DFT results

- tantalum-containing Σ = 3 (112)[1-10] symmetrical tilt boundary in face-centred cubic Cu, 1.6 solute atoms/nm²: r²SCAN (remark: this method missed its lab check) segregation energy from its most stable site in bulk Cu (negative if bound) (most stable site) -0.29 eV